PET-MAD-S 1.6 (machine-learned potential) run on Y2C2IBr, sheet finished: energy of mixing from YCI and YCBr as such sheets = 0.072 meV/atom